1. trigonal IrO6PtRb (No. 149): DFT (r2SCAN) hull distance 43 meV/atom, crystal binding energy relative to isolated atoms 4.24 eV atom⁻¹, density 6.37 g/cm3, ΔEf with SOC -0.876 eV atom⁻¹
2. monoclinic zinc orthotellurate (No. 14): DFT (r2SCAN) hull distance 54 meV/atom, crystal binding energy relative to isolated atoms 3.79 eV atom⁻¹, density 6.61 g/cm3, ΔEf with SOC -1.411 eV atom⁻¹